We ran PBEsol on Be2CdZn3Te6 in P3m1 and found that its c13 is 30.01 GPa, its c33 is 103.1 GPa, its c44 is 21.61 GPa, its isotropic Poisson ratio (VRH) is 0.291, its aggregate compressional wave velocity VP is 3.861 km/s and its aggregate shear-wave velocity VS is 2.096 km/s.
When Ga4Pb3CaO10 in P1, #1 is calculated with HSE06, the calculated band gap is 2.67 eV.
We ran HSE06 on AlGa2P2Sb in I-4m2, #119 (at 3 GPa) and found that its calculated direct band gap is 1.369 eV.
We ran PBEsol on Ga4Ag4ScZr3 in C2/m, #12 and found that its formation energy from the elements is -0.40 eV per atom.
When CaGe3S4 in Pm (-1.2% biaxial strain in the (010) plane) is calculated with LDA (remark: doubtful: the cells may differ in a second way, such as a distortion that only some of them made, so their differences needn't come from the stated change), the volume is 19.2 Å³/atom.
When SnAlY in P-6m2, #187 is calculated with r2SCAN, the formation energy from the elements is -0.51 eV per atom.
When AuCa2O2Br in R-3m, #166 is calculated with PBEsol, the formation energy from the elements is -2.13 eV per atom.
When PbSrSO6 in P312, #149 is calculated with PBEsol (remark: doubtful), the hole effective mass (harmonic mean over directions) is 4.332 m₀.
When W5TaTi2 in C2/m, #12 (+1.5% biaxial strain in the (001) plane) is calculated with r2SCAN, the lattice parameter along the a axis is 5.609 Å, the cell length b is 9.122 Å, the c is 5.446 Å, the theoretical density is 15.22 g/cc, the average nearest-neighbour interatomic distance is 2.721 Å and the shortest center-to-vertex distance in the Ta coordination polyhedron is 2.723 Å.
We ran PBEsol+DMFT on TiLi2I6 in R-3, #148 (on the lattice of Li2HfI6) and found that its calculated band gap is 1.17 eV.
When lead metaniobate (PbNb2O6) in C2/m, #12 (-3% biaxial strain in the (001) plane) is calculated with MACE-MPA-0 (machine-learned potential), the E(ε) − E(0) is 14.28 meV atom⁻¹ and the average in-plane normal stress (+ tensile, − compressive) is -4.840 GPa.
We ran r²SCAN+SOC on Al4YSr in I-4m2, #119 and found that its formation energy from the elements is -0.32 eV per atom.
When ordered Zn0.25Cd0.75Te in R3m, #160 is calculated with rev-vdW-DF2, the hole effective mass (harmonic mean over directions) is 0.116 m₀.
When PtRhNb6 in Pm-3, #200 is calculated with PBEsol, the bulk modulus B0 is 222 GPa.
We ran rVV10 on NbWSSe3 in P3m1 (+1.6% biaxial strain in the (0001) plane, other dimensions held) and found that its lowest q = 0 optical phonon frequency ν_opt (minus sign if imaginary) is 19.18 1/cm.
We ran PBEsol on Rb3SeO4H in P-43m, #215 and found that its volume is 21.6 Å³/atom.